Calculated properties

cuprous hydride (P6_3mc) / r2SCAN+rVV10 / formation energy: 0.11 eV per atom; vs experimental value: formation enthalpy 5.1 kcal/mol (298 K)
CoRh3O6 (P21) / r²SCAN / formation energy: -0.97 eV per atom